We ran MACE-MPA-0 (machine-learned potential) on Sn2Si7C in R3m (+1.5% biaxial strain in the (0001) plane, other dimensions held) (remark: without LO-TO splitting) and found that its highest Γ-point phonon frequency is 543 cm^-1. We ran r2SCAN on trigonal Ca₃SrNb₂O₉ in P3̄m1 and found that its frequency of the lowest Γ-point optical mode (negative values denote imaginary frequencies) is -233.3 cm^-1. When orthorhombic RaAlInTe₄ in I222 (+1.2% uniaxial strain along [100]) is calculated with LMBJ, the computed smallest valence-to-conduction band gap at the same k-point is 1.980 eV. When tetragonal In₂GaAl₂N₅ in I4̄m2 is calculated with PBEsol, the reciprocal of the direction-averaged inverse hole effective mass is 0.339 m_e, the G_Hill is 81.64 GPa, the Young's modulus E in the Hill approximation is 211.1 GPa, the single-crystal elastic constant C11 is 308.4 GPa and the single-crystal elastic constant C12 is 62.55 GPa. When monoclinic CaMo₂O₅ in P2₁/m (+3% biaxial strain in the (100) plane) is calculated with PET-MAD-S 1.6 (machine-learned potential), the E_strain is 15.09 meV/atom and the half-trace of the in-plane stress tensor (compression negative) is 5.903 GPa. We ran r2SCAN on monoclinic Rb₂AgInI₄ in P2/m and found that its ⟨dNN⟩ (Ag site, 6-fold coordination) is 3.228 Å. When MgYAu2Cd2 in P-3m1 is calculated with PBEsol, the volume per atom is 20.6 Å^3/atom. When monoclinic RbLiCd₃O₄ in Cm is calculated with r2SCAN, the computed band gap is 1.21 eV. When monoclinic Y₁₀PN in P2/m is calculated with r2SCAN, the frequency of the lowest Γ-point optical mode (negative values denote imaginary frequencies) is 31.26 cm^-1. When rhombohedral InAl₃PSb₃ in R3m is calculated with HSE06, the computed smallest valence-to-conduction band gap at the same k-point is 0.971 eV and the reciprocal of the direction-averaged inverse hole effective mass is 0.199 m_e. We ran DD-r2SCANH on Tl2ZrCl4IBr in Cm (+4.5% biaxial strain in the (001) plane) and found that its computed band gap is 4.50 eV. When tetragonal Cu₂HgPbS₄ in I4̄2m is calculated with r2SCAN, the volume per atom is 22.2 Å^3/atom. We ran MACE-MPA-0 (machine-learned potential) on rhombohedral NaZr₂PTe₂ in R3̄m (on the lattice of NaZr2AsTe2) (remark: without LO-TO splitting) and found that its highest Γ-point phonon frequency is 297 cm^-1. When trigonal W₂Ti₂S₇Se in P3m1 (+1.5% biaxial strain in the (0001) plane) is calculated with r2SCAN+D3(BJ), the density of electronic states g(E) within roughly 0.4 eV on either side of the Fermi level is 0.278 states/eV per atom, the E_strain is 6.661 meV/atom and the half-trace of the in-plane stress tensor (compression negative) is 3.665 GPa. We ran LDA on cubic MgYCu₂ in Fm3̄m and found that its density of electronic states g(E) within roughly 0.2 eV on either side of the Fermi level is 0.793 states/eV per atom and its mean Fermi velocity ⟨vF⟩ is 4.592 10⁵ m/s. When monoclinic RbNa₂Sc₃Te₆ in Cm is calculated with r2SCAN (remark: doubtful), the electron effective mass is 0.77 m_e.